Simulation summary

Compound	System	Method	Remark	Binding energy Eb of the titanium 2p3/2 level with respect to the Fermi energy after calibration to one experimental line [eV]
clean C54-TiSi2(001) slab	surface Ti atom (bonded to 8 Si, and to Cl of the adsorbate; level with the adsorbate-free surface's top heavy atom; one of 3 alike) beside reacted SiCl4 (split into Cl3Si (on Si and Ti) and Cl (on Ti)), coverage = 0.64/nm2	RPBE ΔSCF on r2SCAN+rVV10 geometries	its lab check passed, but had no case like this; the thin slab distorts; the surface is metastable, as it has a lower form; its calibration, in a metal, may not carry over; other products may be lower	453.87
bare (100) face of TiN	surface Ti atom (bonded to 5 N, and to S of the adsorbate; 0.1 Å below the adsorbate-free surface's top heavy atom) beside intact adsorbed BuSH, coverage = 0.86/nm2	PBEsol ΔSCF on r2SCAN+rVV10 geometries	its lab check passed, but had no case like this; its calibration, in a metal, may not carry over	454.81